First-principles data

thermal ALD of Mo on Mo(321) using Mo(CO)6 and NH3, doses: 10 Pa for 2 s then 100 Pa for 10 s, with 5 s purges
functional: a mean-field microkinetic model on RPBE//rev-vdW-DF2 (worse than guessing on published processes)
remark: this model missed its lab check; every site acts as a step edge in the model; the model has no sink for the precursor's carbon, so any that stays limits growth; saturation is unsure, as dense layers rebuild the surface; unlimited, CVD-like growth from an endless supply of gas, with solid Mo2C favoured
net growth per cycle (GPC) of Mo at 300 °C: 51 atoms/nm²
net growth per cycle (GPC) of Mo at 400 °C: 140 atoms/nm²

N/Ti-terminated TiN(100) with adsorbed Ti(NH)I$_4$
functional: rev-vdW-DF2
remark: this method missed its lab check
formation energy relative to Ti(s), HI(g), NH$_3$(g) and H$_2$(g): -8.08 eV

an isolated pair of neutral Sb and La atoms, lowest electronic state found, head-on collision, by centre-of-mass energy
functional: scalar-relativistic Hartree-Fock
remark: not checked against measurements
r$_{min}$ at 1000 eV: 0.748 angstrom
r$_{min}$ at 3000 eV: 0.537 angstrom

[Fe(NH$_2$OH)(OH)(H$_2$O)$_4$]+ (solvent: water), octahedral, quintet, ligand bound by 1 amine N, protonated at O on N; ligand, in any protonation state: hydroxylamine
functional: B3LYP-D4/C-PCM with no outer waters
highest harmonic vibrational frequency: 3834 cm⁻¹

clean W(110), TaCl5 adsorbed on a full inhibitor layer of (dimethylamino)trimethylsilane (bound by SiMe3(NMe2) → SiC5H14N* + ½ H2; 2.0 per nm²), 1.48 nm² surface unit cell, gas-phase pressure of 10 Pa
functional: transition-state theory on rev-vdW-DF2//r2SCAN+rVV10
remark: not checked against measurements; it binds more strongly between the inhibitors; with estimated vibrations
log10(equilibrium coverage) of the molecularly adsorbed species at 400 °C, as a fraction of sites and with reactions neglected: -10.4

gas-phase ion-pair formation e⁻ + GeMe3(iPr) → GeMe3⁻ + iPr⁺ + e⁻
functional: B2GP-PLYP-D3(BJ)//ωB97X-D3(BJ)
remark: not checked against measurements
thermochemical threshold E$_{th}$(0 K): 9.32 eV

aluminum (Fm$\bar{3}$m, cubic), point defect O$_{i}$, in 1 bar H$_2$O + 1 bar H$_2$, provided no compound precipitates
functional: RPBE on rescaled r2SCAN geometries
remark: the same calculation in r2SCAN missed its lab check on heats of solution; beyond the dilute limit, so only a formal value
log10 of the oxygen solubility (atoms per host atom) at 100 °C: 8.2
log10 of the oxygen solubility (atoms per host atom) at 400 °C: 3.7
log10 of the oxygen solubility (atoms per host atom) at 800 °C: 1.8

In adatom on free-standing single-layer 1H-MoS$_2$ with a 21.8° tilt boundary of 5- and 7-fold rings containing S-S bonds
functional: rev-vdW-DF2 on r2SCAN+rVV10 geometries
remark: the same calculation in r2SCAN+rVV10 missed its lab check
depth of the deepest binding site below the free-atom energy (positive if bound): 2.34 eV
transition-state energy relative to the isolated atom, for passage through the sheet: -0.11 eV
energy at the global minimum site vs. adatom on the pristine sheet: -1.07 eV
energy difference between the penetration transition state and an adatom on the pristine sheet, positive if the transition state is higher: 1.16 eV

Ge(100)-2×1 with both atoms of every dimer capped by a single H, reaction Ge-H* + Hf(NMe2)4 → Ge-NMe2* + HfH(NMe2)3 (ligand's swap with surface hydrogen), in-plane supercell area 1.28 nm²
functional: r2SCAN+rVV10
change in activation energy on including ZPE, with the adsorbed state as the initial state: 0.00 eV
ZPE contribution to the saddle-point energy relative to the separated reactants: 0.01 eV
zero-point energy correction to the adsorption energy before reaction: 0.01 eV
change in the reaction energy on including ZPE, for separated reactants going to separated products: -0.01 eV

wurtzite GaN with Be on 4.17% of the cation sites and O on 4.17% of the anion sites, stress-free, one quasi-random Ga46Be2N46O2 cell
functional: r2SCAN+rVV10
remark: the same calculation in HSE06 missed its lab check
calculated E$_g$ (counting any defect levels): 2.41 eV

a-HfO$_2$ on a-In$_2$O$_3$, In atom (bonded to 6 O at 2.06 to 2.37 Å; 7.0 Å into the amorphous In2O3 from the interface) in a stack
functional: HSE06 ΔSCF
remark: atoms' shifts narrowly missed their lab check; one small model of the interface
E$_B$ − ⟨E$_B$⟩ for In 3d (average taken inside the amorphous In$_2$O$_3$): 0.05 eV

reaction Ti(CH3CH(CH3)O)4(g) + 27/11 Al(CH3)3(g) → TiAl(s) + 16/11 Al(CH3CH(CH3)O)(CH3)2(g) + 28/11 CH3CHCH2(g) + 7/11 CH3CCH(g) + 28/11 CO(g) + 147/22 H2(g)
functional: rev-vdW-DF2
remark: this method missed its lab check, putting depositions too far uphill
ZPE-uncorrected reaction energy (electronic energies only): 11.07 eV
reaction free energy at 200 °C with each gas at 1 bar: 3.02 eV
reaction free energy at 300 °C with each gas at 1 bar: 1.66 eV
reaction free energy at 400 °C with each gas at 1 bar: 0.29 eV